Computed values

Formula; Symmetry; System; Theory; Remark; Defect formation energy [eV]
Ir3InAl2; P4/mmm; neutral N interstitial, 24-atom cell, from the pure elements; r2SCAN meta-GGA; -; 2.95
Y8Si3Te3Se; R-3m; neutral Y vacancy (6-fold site), 30-atom cell, from the pure elements; optPBE-vdW; doubtful: it includes the strain energy of another functional's geometry; 4.00
ordered AlP₀.₇₅As₀.₂₅; Pmm2, #25; neutral vacancy on the aluminum sublattice (V_Al) (next to 4 P), 32-atom host supercell, chemical potentials taken from the elemental phases; r2SCAN+D4; doubtful: it includes the strain energy of another functional's geometry; 5.53
GaCu₂RuSc₄; R-3m, #166; neutral vacancy on the gallium sublattice (V_Ga), 32-atom host supercell, chemical potentials taken from the elemental phases; DFT (PBEsol); -; 2.16
In₇Ag₄Au; Amm2, #38; neutral vacancy on the silver sublattice (V_Ag), 24-atom host supercell, chemical potentials taken from the elemental phases; DFT (PBEsol); -; 0.45
ordered TaW₀.₅Mo₀.₅Se₄; P1, #1; neutral vacancy on the tantalum sublattice (V_Ta) (site 1 of 2), 24-atom host supercell, chemical potentials taken from the elemental phases; r2SCAN meta-GGA; doubtful: it includes the strain energy of another functional's geometry; 4.78
CoZnSb; F-43m; neutral Sb interstitial, 24-atom cell, from the pure elements; DFT (PBEsol); -; 1.59
In4Ga2AsSb5; P3m1; neutral Ga-on-Sb antisite (site 4 of 5), 36-atom cell, from the pure elements; PET-OMat-S (machine-learned potential); -; 1.00
SrRhO6I; P312; neutral F interstitial, 27-atom cell, from the pure elements; r2SCAN meta-GGA; -; -0.39
GaZn₂Nb; P4/mmm, #123; neutral zinc-on-niobium antisite (Zn_Nb), 32-atom host supercell, chemical potentials taken from the elemental phases; r2SCAN meta-GGA; -; 2.61
ordered MoS₀.₂₅Se₀.₇₅Te; P1, #1; neutral selenium-on-tellurium antisite (Se_Te) (site 1 of 4), 24-atom host supercell, chemical potentials taken from the elemental phases; rVV10; doubtful: it relaxed to a cell whose proportions differ from the given one's by over 8%; -0.60
YAuSi; Pnma; neutral O interstitial, 24-atom cell, from the pure elements; SevenNet-l3i5 (machine-learned potential); doubtful: it relaxed to a cell whose proportions differ from the given one's by over 8%; -3.08
ScNa₂SbTe₄; P2/m, #10; neutral vacancy on the sodium sublattice (V_Na) (site 1 of 2), 32-atom host supercell, chemical potentials taken from the elemental phases; r2SCAN+SOC; doubtful: it includes the strain energy of another functional's geometry; 2.10
Ca3Cu4Si2; C2/m; neutral Si interstitial, 27-atom cell, from the pure elements; optB88-vdW; doubtful: it includes the strain energy of another functional's geometry; 0.11
Bi₂Ni₂HfMg; Fdd2, #43; neutral vacancy on the hafnium sublattice (V_Hf), 24-atom host supercell, chemical potentials taken from the elemental phases; DFT (PBEsol); -; 2.28
Ti2Ni-type RhHf₂; -; neutral vacancy on the rhodium sublattice (V_Rh), supercell of 24 atoms, under rhodium-rich conditions; PET-OMat-S (machine-learned potential); -; 3.09
Nb7Rh; R-3m; neutral Nb vacancy (site 2 of 3), 32-atom cell, Rh-rich; r2SCAN meta-GGA; -; 2.45
W₂V₂CN₃; Fmm2, #42; neutral vacancy on the tungsten sublattice (v_W), 24-atom host supercell, chemical potentials taken from the elemental phases; PET-OMat-S (machine-learned potential); -; 2.34
Ni₂Co₇; P-31m, #162; neutral vacancy on the nickel sublattice (V_Ni), supercell of 27 atoms, under nickel-rich conditions; DFT (PBEsol); -; 2.00
InMg₇; C2/m, #12; neutral indium-on-magnesium antisite (In_Mg) (next to 2 In and 10 Mg), supercell of 32 atoms, under magnesium-rich conditions; MACE-MPA-0 (machine-learned potential); -; 0.09
In2Al2P3As; Cmm2; neutral As vacancy, 32-atom cell, from the pure elements; HSE06 hybrid DFT; doubtful: it includes the strain energy of another functional's geometry; 3.75
BiRb₃F₆; R3, #146; neutral vacancy on the rubidium sublattice (V_Rb) (site 1 of 3), 30-atom host supercell, chemical potentials taken from the elemental phases; GAM; doubtful: it includes the strain energy of another functional's geometry; 4.55
CsTe4; P21/c; neutral Te interstitial, 40-atom cell, Cs-rich; rev-vdW-DF2; doubtful: it includes the strain energy of another functional's geometry; 1.43
Ti₂CF₂; P-3m1, #164; neutral fluorine self-interstitial (Fᵢ), 35-atom host supercell, chemical potentials taken from the elemental phases; r2SCAN+D3(BJ); -; -2.42